We ran GGA-PBE on Li<sub>2</sub>NbAsO<sub>6</sub> (R-3, No. 148) and found that its θ<sub>D</sub> from elastic constants is 767.1 K.
We ran GFN1-xTB (tight binding) on InGa<sub>3</sub>N<sub>3</sub>As (Cm, No. 8) and found that its θ<sub>D</sub> from elastic constants is 319.8 K.
We ran GGA-PBE on Sn<sub>2</sub>Ge<sub>5</sub>C (P3m1, No. 156) and found that its θ<sub>D</sub> from elastic constants is 305.6 K.
We ran GGA-PBEsol on KNaI<sub>2</sub> (R-3m, No. 166) and found that its θ<sub>D</sub> from elastic constants is 144.0 K.
When SrAlGeH (P3m1, No. 156) is calculated with LDA, the θ<sub>D</sub> from elastic constants is 402.1 K.
In the lab, InP (zincblende, F-43m) shows a Debye temperature of 321 K (0 K). When wurtzite InP (P63mc) is calculated with GGA-PBEsol, the θ<sub>D</sub> from elastic constants is 292.5 K.
We ran LDA on GaAlPN (Pmm2, No. 25) and found that its θ<sub>D</sub> from elastic constants is 550.5 K.
When KBiO<sub>2</sub> (R-3m, No. 166) is calculated with PBE+D4, the θ<sub>D</sub> from elastic constants is 310.2 K.